First-principles data

Na2GeS3 [P21/c] by r²SCAN => average energy of the polar longitudinal-optic modes 28 meV
PtP₂O₇ [P1̄] by r²SCAN => average energy of the polar longitudinal-optic modes 98 meV
NiAs-type MgTe [P63/mmc] by r2SCAN+rVV10 and r2SCAN => average energy of the polar longitudinal-optic modes 33 meV
ZnAlAsSe [R3m] by r²SCAN => average energy of the polar longitudinal-optic modes 36 meV
SrPdTeO₆ [P312] by r²SCAN => average energy of the polar longitudinal-optic modes 49 meV
Cu₄SnP₁₀ [R3m] by r²SCAN => average energy of the polar longitudinal-optic modes 13 meV
NdHo3S6 [P21/m] by r²SCAN => average energy of the polar longitudinal-optic modes 37 meV
TmP₅ [P2₁/m] by r²SCAN => average energy of the polar longitudinal-optic modes 24 meV
MgP₂ [Pna2₁] by r²SCAN => average energy of the polar longitudinal-optic modes 40 meV
PrTm₃S₆ [P2₁/m] by r²SCAN => average energy of the polar longitudinal-optic modes 38 meV
Ba₂SmInSe₅ [Cmc2₁] by r2SCAN+rVV10 and r2SCAN => average energy of the polar longitudinal-optic modes 21 meV
KNaNbOF₅ [Pna2₁] by r²SCAN => average energy of the polar longitudinal-optic modes 44 meV
CaAgScSe3 [P21/m] by r²SCAN => average energy of the polar longitudinal-optic modes 29 meV
Ba₂ErSbO₆ [Fm3̄m] by r²SCAN => average energy of the polar longitudinal-optic modes 56 meV
SrCaSe₂ [R3̄m] by r2SCAN+rVV10 and r2SCAN => average energy of the polar longitudinal-optic modes 29 meV
pyrochlore Nd₂Sn₂O₇ by r²SCAN => average energy of the polar longitudinal-optic modes 61 meV